Calculated properties

Formula & Symmetry & System & Theory & Result \\
\hline
SiTiY & P4/nmm & - & DFT (r2SCAN) & width of the hyperbolic range of photon energy 0.00 eV; chroma C* 5; lightness L* 74; redness a* 2; yellowness b* -4; least plasma energy over polarisations 1.80 eV \\
Ca5In2Sb6 & Pbam & - & r2SCAN+rVV10 & volume 30.2 Å³ per atom \\
Fe3Rh & Fm-3m & - & phonons alone in PBEsol, with the spins held in order, at 300 K & phonon-limited mean free path of electrons at 300 K 19.9 nm; phonon-limited resistivity at 300 K 7.51 μΩ cm \\
CuSn2Sb3 & R3m & (01-12) surface & r2SCAN+rVV10 & surface energy 0.51 J/m² \\